## m-ZrO2 (-111) slab in vacuum (P21/c, 6 cation layers), without passivation, 1 Hf_Zr per 44 Å² cell, dopants in the top cation layer
r²SCAN on r²SCAN+rVV10 geometries results
remark: not checked against measurements
solution energy (taking up monoclinic HfO2 and giving off monoclinic ZrO2): 0.073 eV per Hf
doping-induced change in the vacuum level difference (dopant-side surface minus opposite surface): 0.05 eV